First-principles data

Q: What does r2SCAN meta-GGA give for LaInO3 (P21/m) (at 600 K)?
A: The cubic anharmonicity of the forces at classical thermal amplitudes as a percentage of the harmonic term is 24, the four-phonon percentage of the total scattering rate of heat-carrying phonons is 9 and the percentage of lattice thermal conductivity from wave-like tunnelling is 14.

Task: estimate the r2SCAN meta-GGA result for PtCrSnO6 (P42nm) (at 300 K).
Answer: cubic anharmonicity of the forces at classical thermal amplitudes as a percentage of the harmonic term 13, four-phonon percentage of the total scattering rate of heat-carrying phonons 2 and percentage of lattice thermal conductivity from wave-like tunnelling 1

Q: What does r2SCAN meta-GGA give for NiGaCr₄Se₈ (F4̄3m, no. 216) (T = 600 K)?
A: The cubic anharmonicity of the forces at classical thermal amplitudes as a percentage of the harmonic term is 26, the four-phonon percentage of the total scattering rate of heat-carrying phonons is 12 and the percentage of lattice thermal conductivity from wave-like tunnelling is 5.

Q: What does r2SCAN meta-GGA give for TiGeO₄ (Cmmm, no. 65) (T = 600 K)?
A: The cubic anharmonicity of the forces at classical thermal amplitudes as a percentage of the harmonic term is 17, the four-phonon percentage of the total scattering rate of heat-carrying phonons is 13 and the percentage of lattice thermal conductivity from wave-like tunnelling is 10.

Q: What does r2SCAN meta-GGA give for IrGeP (Pmn2₁, no. 31) (T = 600 K)?
A: The cubic anharmonicity of the forces at classical thermal amplitudes as a percentage of the harmonic term is 18, the four-phonon percentage of the total scattering rate of heat-carrying phonons is 7 and the percentage of lattice thermal conductivity from wave-like tunnelling is 0.00.

Task: estimate the r2SCAN meta-GGA result for Sc₂SeS₂ (Immm, no. 71) (T = 300 K).
Answer: cubic anharmonicity of the forces at classical thermal amplitudes as a percentage of the harmonic term 18, four-phonon percentage of the total scattering rate of heat-carrying phonons 12 and percentage of lattice thermal conductivity from wave-like tunnelling 1

Q: What does r²SCAN+rVV10 give for Cd₃ZnSe₄ (P4̄3m, no. 215) (T = 300 K)?
A: The cubic anharmonicity of the forces at classical thermal amplitudes as a percentage of the harmonic term is 23, the four-phonon percentage of the total scattering rate of heat-carrying phonons is 28 and the percentage of lattice thermal conductivity from wave-like tunnelling is 3.

Task: estimate the r2SCAN meta-GGA result for monoclinic ZrMo₂O₈ (C2/c, no. 15) (T = 600 K).
Answer: cubic anharmonicity of the forces at classical thermal amplitudes as a percentage of the harmonic term 19, four-phonon percentage of the total scattering rate of heat-carrying phonons 32 and percentage of lattice thermal conductivity from wave-like tunnelling 47

Q: What does r²SCAN+rVV10 give for SnS (P1̄, no. 2) (T = 300 K)?
A: The cubic anharmonicity of the forces at classical thermal amplitudes as a percentage of the harmonic term is 24, the four-phonon percentage of the total scattering rate of heat-carrying phonons is 12 and the percentage of lattice thermal conductivity from wave-like tunnelling is 14.

Q: What does r²SCAN+U give for K₃Fe₂O₄ (Fdd2, no. 43) (T = 300 K)?
A: The cubic anharmonicity of the forces at classical thermal amplitudes as a percentage of the harmonic term is 23, the four-phonon percentage of the total scattering rate of heat-carrying phonons is 18 and the percentage of lattice thermal conductivity from wave-like tunnelling is 27.

Q: What does r2SCAN meta-GGA give for ZnAl₂S₄ (I4̄, no. 82) (T = 300 K)?
A: The cubic anharmonicity of the forces at classical thermal amplitudes as a percentage of the harmonic term is 17, the four-phonon percentage of the total scattering rate of heat-carrying phonons is 7 and the percentage of lattice thermal conductivity from wave-like tunnelling is 0.00.

Task: estimate the r²SCAN+rVV10 result for Y₃Au₃Bi₄ (I4̄3d, no. 220) (T = 300 K).
Answer: cubic anharmonicity of the forces at classical thermal amplitudes as a percentage of the harmonic term 20, four-phonon percentage of the total scattering rate of heat-carrying phonons 5 and percentage of lattice thermal conductivity from wave-like tunnelling 10

Q: What does r²SCAN+U give for NdFe3(BO3)4 (R32) (at 600 K)?
A: The cubic anharmonicity of the forces at classical thermal amplitudes as a percentage of the harmonic term is 19, the four-phonon percentage of the total scattering rate of heat-carrying phonons is 29 and the percentage of lattice thermal conductivity from wave-like tunnelling is 42.

Task: estimate the r²SCAN+rVV10 result for Li2BaSiSe4 (I-42m) (at 600 K).
Answer: cubic anharmonicity of the forces at classical thermal amplitudes as a percentage of the harmonic term 25, four-phonon percentage of the total scattering rate of heat-carrying phonons 14 and percentage of lattice thermal conductivity from wave-like tunnelling 9

Task: estimate the r²SCAN+U result for CoBO₃ (R3̄c, no. 167) (T = 300 K).
Answer: cubic anharmonicity of the forces at classical thermal amplitudes as a percentage of the harmonic term 12, four-phonon percentage of the total scattering rate of heat-carrying phonons 2 and percentage of lattice thermal conductivity from wave-like tunnelling 0.00

Task: estimate the r²SCAN+rVV10 result for SbBO₃ (P2₁/c, no. 14) (T = 300 K).
Answer: cubic anharmonicity of the forces at classical thermal amplitudes as a percentage of the harmonic term 14, four-phonon percentage of the total scattering rate of heat-carrying phonons 21 and percentage of lattice thermal conductivity from wave-like tunnelling 18